Calculated properties

compound, case, functional, remark, result
scission of surface-bound CHCCCCH into surface-bound CHCCC and CH on Mo(110), -, harmonic transition-state theory on rev-vdW-DF2, this method missed its lab check on barriers, log₁₀ of the forward rate constant kf (s⁻¹) at 200 °C 8.0; log₁₀ of the forward rate constant kf (s⁻¹) at 300 °C 9.0; log₁₀ of the forward rate constant kf (s⁻¹) at 400 °C 9.6; log10 of the backward rate constant in site⁻¹ s⁻¹ at 300 °C and unit coverages 2.0
reaction Ru(acac)2(CO)2* → Ru(CH3C(O)CHC(CH2)O)(acac)(CO)2* + H* on Ru(0001) precovered with 1.3 acac per nm², "1.59 nm² cell, acac: acetylacetonate", harmonic transition-state theory on r2SCAN+rVV10//rev-vdW-DF2, "the same calculation in rev-vdW-DF2 missed its lab check on clean surfaces' barriers; the barrier may be too high, as the path starts above the reactants' lowest state; may be too fast, as any rise to the separated fragments isn't counted", log₁₀ of the forward rate constant kf (s⁻¹) at 200 °C 9.6; log₁₀ of the forward rate constant kf (s⁻¹) at 300 °C 10.3; log₁₀ of the forward rate constant kf (s⁻¹) at 400 °C 10.8